With r2SCAN meta-GGA, we obtain for an In atom (bonded to 5 O and 1 H; to 6 O without the defect; 2.23 Å from the defect) at an O vacancy holding one H (charge +1; as H on metal; the missing O was bonded to 1 In, 1 Ga and 1 Zn; nearest metals Ga at 2.0 Å, In at 2.3 Å, Zn at 2.5 Å, Ga at 2.8 Å and Ga at 3.2 Å) in non-crystalline InGaZnO4 (remark: such values missed their lab check, which had only other elements; a learned potential made the glass) a C_Q(¹¹⁵In) of -228 MHz and an EFG asymmetry parameter η of 0.58.